First-principles data

compound, symmetry, system, method, calculated band gap in the photodiode [eV]
Ge2MoO5, P21/c, "wavelength: 248, thickness: 2000, diameter: 50, bias: 3, gap: HSE06, bands: semilocal", "HSE06, with r²SCAN's spin-orbit correction", 2.49
scheelite-type RbReO4, -, -, "HSE06, with r²SCAN's spin-orbit correction", 5.78
TeS2, "R-3m, No. 166", -, "HSE06, with r²SCAN's spin-orbit correction", 0.69
SrSn3Te4, Pm, -, "HSE06, with r²SCAN's spin-orbit correction", 0.50
BaCaTe4, "P4/nbm, No. 125", -, "HSE06, with r²SCAN's spin-orbit correction", 0.82
HfZr3O8, "P-1, No. 2", "wavelength: 193, thickness: 1000, diameter: 30, bias: 2, gap: HSE06, bands: semilocal", "HSE06, with r²SCAN's spin-orbit correction", 5.29
CoAsS, "P213, No. 198", -, "HSE06, with r²SCAN's spin-orbit correction", 1.73
orthorhombic ZnGeN2, Pna21, -, "HSE06, with r²SCAN's spin-orbit correction", 3.28